r2SCAN run on an O vacancy with added 2 H near the interface of amorphous HfO2 on amorphous InGaZn4O7, 0.2 Å into the amorphous HfO2 from interface 1 (remark: one site in one model; shallow levels aren't counted; the passivant doesn't stay bonded at the defect; the defect moves or rebonds away from this site) finished: most stable charge state over the full EF range of the a-InGaZn4O7 bandgap = 4 e
HISS run on V_O defect in the interface region of a-Al2O3 on a-InGaZn4O7, 0.4 Å into the amorphous Al2O3 from interface 2, at a site bonded to 2 Al + 1 In (remark: one site in one model; shallow levels aren't counted; a nearby site is lower; a lower state of another sort isn't counted; includes a wider rearrangement of the stack; a lower structure may be missing) finished: most stable charge state over the full EF range of the a-InGaZn4O7 bandgap = 2 e